Simulation summary

ordered CdIn$_{1.5}$Ga$_{0.5}$O$_4$ (R$\bar{3}$m), neutral In$_{i}$, 28-atom supercell, referenced to the pure elements
functional: MACE-MPA-0 (machine-learned potential)
formation energy: 2.96 eV